DFT results

When Sc5InN6 (scandium indium nitride) (C2/m, #12) (biaxially strained by +0.5% in the (001) plane) is calculated with SevenNet-l3i5 (machine-learned potential), the volume per atom is 11.9 Å³ per atom.
When ZrNb2V3N6 (zirconium niobium vanadium nitride) (P3m1, #156) (uniaxially strained by +2% along [0001]) is calculated with PET-OMAD-S (machine-learned potential), the strain energy per atom is 5.843 meV atom⁻¹ and the uniaxial stress σ (positive in tension) is 9.872 GPa.
When MnCo6Pt (P4/mmm) is calculated with PET-OMat-S (machine-learned potential), the bulk modulus B_0 is 80 GPa.
We ran PBEsol+D3 on Cs2NaBiI6 (P4/mmm) (P4/mmm order with 67% unlike pairs) (remark: doubtful: it includes the strain energy of another functional's geometry) and found that its energy relative to the Fm-3m ordering is 25.56 meV atom⁻¹.
We ran MACE-MPA-0 (machine-learned potential) on H3AlSe3 (P212121, #19) and found that its formation energy per atom is -0.25 eV per atom.
When Zr2TiSnTe8 (zirconium titanium tin telluride) (P2/m, #10) is calculated with MACE-MPA-0 (machine-learned potential), the Hill-averaged shear modulus G_H is 8.34 GPa and the VRH-averaged elastic modulus E is 20.05 GPa.
We ran PBE+D3(BJ) on SbNbAs2Br2 (P-6m2, #187) and found that its formation energy per atom is -0.19 eV per atom.
We ran DFT (LDA) on Mg6S5Se (P3m1, #156) and found that its calculated VBM–CBM gap is 2.67 eV.